a-Si3N4 surface bearing 4.3 NH2 groups and 4.3 NH groups per nm², reaction [C2H3O2]* + Ru(chd)(CO)3 → [C2H3O2]Ru(chd)(CO)2* + CO (Ru(chd)(CO)3 = tricarbonyl(1,3-cyclohexadiene)ruthenium) at a full inhibitor layer of acetic acid (bound by AcOH + NH2* → C2H3O2* + NH3; 4.3 per nm²), less one molecule per cell,, 1.16 nm² cell
functional: r2SCAN+rVV10
remark: not checked against measurements; its edge-sharing tetrahedra may be unusually reactive; one patch of a glass that a learned potential made; the slab has a lower form
reaction energy to the adsorbed products, relative to the separated reactants: 0.71 eV

GaAs [F-43m], recoiling As atom, bonded to 4 Ga, 144-atom cell at 0 K, kicked about 3° off [111], 68° from pointing at a bonded neighbour, on a line that passes 2.1 Å from the Ga atom 4.2 Å ahead, one trajectory after a recoil of 11.9 eV
functional: r2SCAN molecular dynamics
PKA kinetic energy at t = 59.28 fs: 2.55 eV
PKA kinetic energy at t = 95.11 fs: 0.69 eV
PKA kinetic energy at t = 140.11 fs: 0.30 eV
PKA kinetic energy at t = 200.11 fs: 0.00 eV
PKA kinetic energy at t = 305.11 fs: 0.05 eV
PKA kinetic energy at t = 455.11 fs: 0.25 eV

gas-phase reaction POCl3 → PCl3 + O
functional: PBE0-D3(BJ)
remark: not checked against measurements
bond dissociation energy at 298 K (as an enthalpy): 503.5 kJ/mol
entropy of reaction, ΔS_rxn (T = 298 K, P = 1 bar): 148 J/(mol K)

gaseous GeH2F2, name: difluorogermane
functional: PBE0-D3(BJ)//ωB97X-D3(BJ)
remark: not checked against measurements
adiabatic ionisation potential (AIP): 11.97 eV
EA_adiab: 0.21 eV
VDE (anion): 2.50 eV

RhCl(PF3) + SiH2Cl2 → Rh(SiH2Cl)Cl2(PF3) (gas phase, oxidative addition)
functional: transition-state theory with Eckart tunneling on r2SCAN-D4//ωB97X-D3(BJ)
remark: the same calculation in ωB97M-V missed its lab check on rates; in ωB97M-V at 300 °C it's limited by collisions, so only an upper bound; needs a change of spin, so may be far slower; overstated, as the saddle lies below the reactants; may be far slower at low pressure
singlet-channel log₁₀[k∞(100 °C)/(cm³ molecule⁻¹ s⁻¹)]: -9.6
singlet-channel log₁₀[k∞(200 °C)/(cm³ molecule⁻¹ s⁻¹)]: -9.5
singlet-channel log₁₀[k∞(300 °C)/(cm³ molecule⁻¹ s⁻¹)]: -9.5
singlet-channel log₁₀[k∞(400 °C)/(cm³ molecule⁻¹ s⁻¹)]: -9.5

amorphous Al2O3 surface model (OH coverage = 7.2 nm⁻²), band of the O-H stretch of OH bonded to two Al (the 3rd highest in wavenumber of 3 such; one mode per cell), 1.1 nm² cell
functional: rev-vdW-DF2
remark: one small patch, and a learned potential made the glass
mean bond length ⟨r⟩ of the stretching bonds: 0.989 Å

W(110) (clean surface), C atom (bonded to 3 H and N; one of 2 alike) of intact adsorbed 1,3-dimethylimidazol-2-ylidene, coverage 0.88 per nm²
functional: r2SCAN on r2SCAN+rVV10 geometries
Bader charge on C in the ground state: 0.36 e
Bader charge of C with the core hole (hole charge included): -0.79 e
number of electrons gained by the adsorbate on core-hole formation from Bader analysis, which overestimates the charge transfer: 0.62

SnCl2(AsH3)⁻(g, loosely bound complex) → SnCl(AsH3)(g) + Cl⁻(g)
functional: ωB97M-V//ωB97X-D3(BJ)
remark: not checked against measurements
E_diss at 0 K: 1.84 eV

the reaction Ru(EtCp)* → Ru(cyclo[C(CHCH3)CHCHCHCH])* + H* on Ru(0001)
functional: harmonic transition-state theory on RPBE//rev-vdW-DF2
log10 kf(200 °C) in s⁻¹: 2.3
log10 kf(300 °C) in s⁻¹: 4.0
log10 kf(400 °C) in s⁻¹: 5.3
log10 kb (s⁻¹ per site, unit coverages) at 300 °C: 11.4

slab model of the monoclinic ZrO2 (-101) surface (P21/c, free-standing, 8 cation layers), with 2 H2O taken up on each face per 35 Å² cell
functional: r2SCAN+rVV10
remark: not checked against measurements
mean H2O–cation bond distance for surface H2O with 1 cation neighbour: 2.29 Å
net Bader charge averaged over surface H2O units each bonded to 1 metal ion: 0.01 e

amorphous InGaZnO4 with a low mass density of 5.24 g cm⁻³, 96 O atoms, defect-free, quenched sample 1
functional: r²SCAN
remark: not checked against measurements; a learned potential made the glass
average initial-state chemical shift in O 1s binding energy for the 3 atoms coordinated to 1 In and 3 Zn, with respect to the mean over all oxygen atoms: 0.27 eV

amorphous form of Ga2O3, Ga atom (with a share of the trapped electrons; neighbours O at 1.93, 1.93 and 1.94 Å; nearest metal Ga at 2.46 Å; 1.14 Å from the defect) at an O vacancy (charge 0; the missing O was bonded to 3 Ga; nearest metals Ga at 1.1 Å, Ga at 1.7 Å, Ga at 2.6 Å, Ga at 3.1 Å and Ga at 3.5 Å)
functional: r²SCAN
remark: not checked against measurements; a learned potential made the glass; with the core hole its sign may differ
initial-state gallium 1s core-electron binding energy minus its mean value in the film without defects: 0.41 eV
Ga 1s binding energy shift in the initial-state approximation, relative to the same atom without the defect: 0.43 eV

rutile SnO2, interstitial Ru atom (Ru_i)
functional: DD-RSH-CAM
remark: this charge state isn't settled
nearest-neighbour Ru–O distance, charge state +6: 1.87 Å
nearest-neighbour Ru–O distance, charge state +4: 1.93 Å
nearest-neighbour Ru–O distance, charge state +3: 1.95 Å
nearest-neighbour Ru–O distance, charge state +2: 2.03 Å

amorphous TiO2 network, one He atom, at one cell's bottleneck, in a ring of 5 Ti and 5 O atoms, centred 1.73 Å from the nearest atom of the undisturbed glass, closest contact He to O 2.04 Å
functional: r2SCAN+rVV10
remark: not checked against measurements; a learned potential made the glass
activation energy for permeation, from the gas phase to the top of the easiest path through the glass: 1.25 eV
bottleneck energy of the easiest diffusion path through the glass, relative to the most stable site: 1.12 eV
ΔZPE (permeation barrier): 0.08 eV

gas-phase reaction SnCl2 + H2O → SnCl(OH) + HCl
functional: ωB97M(2)//PBE0-D3(BJ)
remark: not checked against measurements
reaction enthalpy at 298 K: 47.7 kJ/mol

cubic BP [F-43m, cubic], (110) antiphase boundary, repeated every 30 Å
functional: HSE06 on r2SCAN geometries
remark: not checked against measurements
calculated bandgap narrowing: 0.170 eV
valence band edge shift with respect to the perfect crystal: 0.032 eV
conduction-band-edge shift with respect to the defect-free crystal, ΔE_CBM: -0.138 eV
calculated band gap of the unfaulted crystal: 1.960 eV

gaseous CoOI2, name: diiodooxocobalt
functional: ωB97M-V//ωB97X-D3(BJ)
remark: a ground state's spin is unsure
I 5p contribution to the orbital from which the electron is removed in vertical ionisation: 90 %
Co 3d contribution to the orbital from which the electron is removed in vertical ionisation: 6 %
root-mean-square radius of the orbital emptied on vertical ionisation: 2.3 Å

reaction Ir(CH2CHCHCH2)(Cp)* → Ir(CH2CHCHCH2)* + (Cp)* on Ir(211)
functional: harmonic transition-state theory on optB88-vdW//rev-vdW-DF2
remark: the same calculation in rev-vdW-DF2 missed its lab check on barriers; the saddle has no imaginary mode on a rigid slab; the barrier may be far too high, as the path may not begin at the reactant's lowest pose; DFT didn't follow the whole path
log10 kf(200 °C) in s⁻¹: 5.2
log10 kf(300 °C) in s⁻¹: 6.5
log10 kf(400 °C) in s⁻¹: 7.5
log10 kb (s⁻¹ per site, unit coverages) at 300 °C: -9.7
log10 of the reaction probability per gas-surface collision at 300 °C: 0.0

pair of neutral Ni and La atoms in vacuum, lowest electronic state found
functional: scalar-relativistic r2SCAN
ΔE from the lowest to the next-lowest electronic configuration found at R = 0.45 Å: 0.39 eV
ΔE from the lowest to the next-lowest electronic configuration found at R = 0.5 Å: 0.81 eV
ΔE from the lowest to the next-lowest electronic configuration found at R = 0.6 Å: 0.39 eV
ΔE from the lowest to the next-lowest electronic configuration found at R = 0.7 Å: 0.32 eV
ΔE from the lowest to the next-lowest electronic configuration found at R = 0.8 Å: 0.43 eV
ΔE from the lowest to the next-lowest electronic configuration found at R = 0.9 Å: 0.26 eV

dipolar dissociation (DD) channel e⁻ + HCS → S⁻ + [CH]⁺ + e⁻ (gas phase)
functional: PBE0-D3(BJ)//ωB97X-D3(BJ)
remark: not checked against measurements
thermodynamic threshold (T = 0 K): 15.09 eV

Br-substituted ZrSi2(021) (Si-terminated, one Si → Br, site depth 5.3 Å), axes c < a < b
functional: rev-vdW-DF2
perpendicular height of bromine measured from the outermost atoms of the clean surface: -5.21 Å
off-site displacement of Br: 0.09 Å
shortest d(Br–Zr): 2.82 Å
shortest d(Br–Si): 2.84 Å
net Bader charge of Br: -0.64 e
maximal displacement magnitude among host atoms: 0.32 Å

gaseous FeOCl⁺, quintet, cation of: chlorooxoiron
functional: r2SCAN-D4//ωB97X-D3(BJ)
remark: the triplet is spin-contaminated, so the true gap may differ much
relative electronic energy of the triplet (quintet = 0): 0.64 eV

reaction Mo((CH3)3CN)2Cl2* → Mo(CH3C(CH2)(CH3)N)((CH3)3CN)Cl2* + H* on Mo(110) precovered with 6.8 N per nm², 1.75 nm² cell
functional: harmonic transition-state theory on r2SCAN+rVV10//rev-vdW-DF2
remark: the same calculation in rev-vdW-DF2 missed its lab check on clean surfaces' barriers; the surface itself rearranges; the layer rearranges into a higher form than its reference, and a lower one may exist; it may split as it lands
log10 kf(200 °C) in s⁻¹: 1.9
log10 kf(300 °C) in s⁻¹: 3.8
log10 kf(400 °C) in s⁻¹: 5.1

gaseous TiHCl3⁺, doublet, rearranged, cation of: trichlorohydridotitanium
functional: ωB97X-D3(BJ)
Ti–H distance: 2.969 Å
shortest Ti–Cl distance: 2.143 Å

AlCl3 adsorbed on amorphous HfO2 with 6.7 OH per nm², coverage 0.84 per nm², intact
functional: rev-vdW-DF2//r2SCAN+rVV10
remark: not checked against measurements; one small patch, and a learned potential made the glass; counts from the monomer, though the vapour can be largely dimers; a bond of the surface opens
adsorption energy, negative when adsorption is favourable: -2.64 eV

In-doped tetragonal (P42/nmc) ZrO2 with In on 6.25% of cation sites and compensating vacancies on 1.56% of O sites, clamped to the polar phase's (001) plane at 0% biaxial strain, in its own lowest orientation, one quasi-random Zr30In2O63 cell
functional: r²SCAN
remark: not checked against measurements
⟨ε∞⟩: 5.00

K_i in amorphous MgAl2O4, Fermi level at mid-gap
functional: r2SCAN+rVV10 on r2SCAN geometries
remark: not checked against measurements; a learned potential made the glass
ground-state charge state: 1 e

3C-SiC [F-43m], Sc on Si's site, charge -1
functional: PBEsol (partly with r2SCAN force constants) + T-matrix
remark: not checked against measurements; the defect's scattering is probably a little low; a weak resonance can come from the cell's size; from a small supercell, whose images affect the defect strongly
resonant frequency of phonon–defect scattering: 5.7 THz

gas-phase reaction MoF5 → MoF4 + F
functional: a collision-limit estimate on r2SCAN-D4//PBE0-D3(BJ) with Lindemann falloff
remark: not checked against measurements
decadic logarithm of the maximum rate coefficient in s⁻¹ at 300 °C in 100 Pa of N2: -21.5

polar o-ZrO2 co-doped on the cation sublattice with In (6.25%) and Nb (6.25%), stress-free, one quasi-random Zr28In2Nb2O64 cell, single domain, axis 1 the long one and 3 along the polarization as counted from fluorite
functional: DFT-LDA
remark: not checked against measurements
piezoelectric coefficient e33: -1.79 C m⁻²
piezoelectric coefficient e31: -1.53 C m⁻²
piezoelectric coefficient e32: -1.72 C m⁻²
piezoelectric coefficient e15: -0.21 C m⁻²
piezoelectric coefficient e24: 0.79 C m⁻²

dissociation of GeClBr into GeCl and Br in the gas phase
functional: r2SCAN-D4//ωB97X-D3(BJ)
remark: not checked against measurements
BDE(0 K): 3.56 eV

non-resonant production of the Mo⁺/Br⁻ ion pair by electron impact on gaseous MoBr
functional: CCSD(T)//ωB97X-D3(BJ)
remark: not checked against measurements
thermodynamic threshold (T = 0 K): 6.98 eV